Calculated properties

At the GLLB-SC level, monoclinic ordered Al0.25Ga0.75N [Pc] shows a CBM effective mass of 0.22 m0.